Computed values

Q: What does PBE0@PBE give for chalcopyrite BeSiN2 in I-42d, #122 (-1.2% axial strain in the [001] direction)?
A: The calculated smallest direct gap is 5.364 eV.